First-principles data

compound & space group & functional & remark & E$_{mix}$ (ref. SnO$_2$ and WO$_2$, both P42/mnm) [meV atom⁻¹] \\
\hline
Sn3WO8 & Immm & PBEsol & doubtful: the cell and its end members may not have kept one structure & 54.86 \\